First-principles data

When the C(O)–Sn(Hf) center in monoclinic hafnium dioxide (space group #14) (charge -1, spin 1/2, on the O site with 4 Hf at a mean 2.20 Å, about C1 symmetry, nucleus: Hf with 6 O at 2.03 to 2.28 Å and 1 C at 2.24 Å, 2.24 Å from the atom with the most spin) is calculated with HSE06 (remark: this charge is never the stable one), the Voronoi atomic spin population ρ is 0.034 electrons, the atomic s spin population ρ_s (PAW sphere) is 0.002 electrons, the integrated p spin density inside the atomic PAW sphere is 0.004 electrons and the d-orbital spin population in the atom's PAW sphere is 0.021 electrons.
When the reaction Cl* + H* → HCl(g) (recombinative desorption) at two top atoms that face each other across a trough (In-Cl and As-H) on otherwise clean InAs(110) (1.57 nm² cell) is calculated with RPBE//r2SCAN+rVV10 (remark: not checked against measurements), the reaction energy to the separated products is 0.51 eV, the reaction energy to the adsorbed products, before desorption is 0.41 eV and the energy cost of desorbing the gaseous product from the surface is 0.10 eV.
When F⁻-induced Si–Si bond scission in the silicon model cluster SiH(SiH3)2–SiH3 in water (6 further explicit waters, etchant at 1 mol/L, direct path with no adduct) is calculated with r2SCAN-D4/SMD//B3LYP-D4 (remark: this method missed its lab check; the change with temperature is unreliable), the lg(k/s⁻¹) per bond from Eyring theory at 80 °C and c(etchant) = 1 mol/L is -6.4.
We ran transition-state theory on r2SCAN+rVV10 on the reaction Sr-O + NH3 → Sr-NH2 + H-O of one molecule with one Sr-O bond in amorphous SrTiO3 network (at one 2.41 Å bond picked for a low transition state, with the attacked Sr bonded to 7 O, and the leaving O to 2 Ti and 1 Sr at angles of 106° and 159° to the bond) (remark: not checked against measurements; a learned potential made the glass; other bonds change too; may be several orders of magnitude too high; the search is unsure in glasses with a metal; rough, as the saddle's unstable mode wasn't resolved; the attacked bond doesn't fully break; no tunnelling or back reaction) and found that its lg r at 25 °C (reaction frequency r per bond in s⁻¹, gas uptake equilibrated at 1 bar) is -2.3.
We ran PBEsol on randomly placed Zr atoms on Ta sites in Ta (space group Im-3m) (12.0 per 100 lattice sites) and found that its typical Zr–Zr NN distance is 3.10 angstrom, its typical interatomic distance from zirconium to the closest tantalum atom is 2.88 angstrom and its typical Ta–Ta NN distance is 2.80 angstrom.
We ran HSE06 on r2SCAN geometries on an O atom (bonded to 1 Ga and 3 Zn; 3.28 Å from the defect) at an O vacancy (charge 0; the missing O was bonded to 3 Zn; nearest metals Zn at 1.6 Å, Zn at 1.7 Å, Zn at 2.1 Å, Zn at 3.0 Å and Zn at 3.0 Å) in amorphous In-Ga-Zn oxide (In:Ga:Zn = 1:1:4) (remark: such values missed their lab check; a learned potential made the glass) and found that its oxygen-17 quadrupolar coupling C_Q is 3.76 MHz.
We ran collision-limit rate theory on r2SCAN-D4//ωB97X-D3(BJ) on the gas-phase proton-transfer reaction Zr(NH2)3Cl + NH3 → Zr(NH2)4 + HCl (remark: the same calculation in ωB97M-V missed its lab check on rates; no saddle was found, and the real rate may be far lower) and found that its log10 k_∞ at 100 °C (upper limit, k_∞ in cm³ molecule⁻¹ s⁻¹) is -25.5, its log10 k_∞ at 200 °C (upper limit, k_∞ in cm³ molecule⁻¹ s⁻¹) is -22.0, its log10 k_∞ at 300 °C (upper limit, k_∞ in cm³ molecule⁻¹ s⁻¹) is -19.7 and its log10 k_∞ at 400 °C (upper limit, k_∞ in cm³ molecule⁻¹ s⁻¹) is -18.0.
When CH3CHOH* on Mo(110) at an acac precoverage of 2.3 nm⁻² (1.75 nm² cell, acac: acetylacetonate) is calculated with rev-vdW-DF2 (remark: this method missed its lab check on clean surfaces; the layer has a lower arrangement that the search missed; the clean surface's cell may differ in width), the change in adsorption energy relative to the clean surface (positive = weaker binding) is 0.41 eV.
We ran PBEsol on HSE06 geometries on W(Zr) in m-zirconium oxide (charge +1, spin 1/2, about C1 symmetry, nucleus: O with 1 W at 2.02 Å and 2 Zr at 2.10 Å, 2.02 Å from the atom with the most spin) and found that its ¹⁷O isotropic hyperfine coupling constant is 1.34 MHz, its anisotropic ¹⁷O hyperfine coupling constant b (A∥ = a + 2b) is -2.86 MHz, its ¹⁷O quadrupolar coupling constant C_Q is -2.26 MHz and its Voronoi atomic spin population ρ is 0.024 electrons.
When one C atom on suspended 1H-WS2 monolayer with a closest-spaced top–bottom pair of S vacancies is calculated with rev-vdW-DF2 on r2SCAN+rVV10 geometries (remark: r2SCAN+rVV10 missed the one such barrier measured; bonds of the sheet break open; only between two bound sites, not for getting free; leaving the opening costs more; partly strain, at r2SCAN+rVV10's lattice constant), the energy barrier for passing through the sheet from the landing site is 0.57 eV.
When the gas-phase dissociative ionization e⁻ + TeCl(OtBu) → TeCl⁺ + OtBu + 2 e⁻ is calculated with ωB97M-V//ωB97X-D3(BJ) (remark: not checked against measurements), the 0 K thermochemical threshold energy is 11.15 eV.
We ran transition-state theory on r2SCAN+rVV10 on the reaction Si-N + HCl → Si-Cl + H-N of one molecule with one Si-N bond in amorphous Si4O5N2 (at one 1.75 Å bond picked for a low transition state, with the attacked Si bonded to 2 O and 2 N, and the leaving N to 3 Si at angles of 115° and 129° to the bond) (remark: not checked against measurements; a learned potential made the glass; rough, as the saddle's unstable mode wasn't resolved; the attacked bond doesn't fully break; no tunnelling or back reaction) and found that its log10 prefactor (s⁻¹, incl. ZPE term, 25 °C) is 12.0, its decadic logarithm of the rate coefficient in s⁻¹ for a molecule in the site neighbouring the bond at 400 °C is 7.9, its lg r at 400 °C (reaction frequency r per bond in s⁻¹, gas uptake equilibrated at 1 bar) is 4.4, its log10 prefactor (s⁻¹, incl. ZPE term, 400 °C) is 11.8, its decadic logarithm of the rate coefficient in s⁻¹ for a molecule in the site neighbouring the bond at 900 °C is 9.5 and its lg r at 900 °C (reaction frequency r per bond in s⁻¹, gas uptake equilibrated at 1 bar) is 4.8.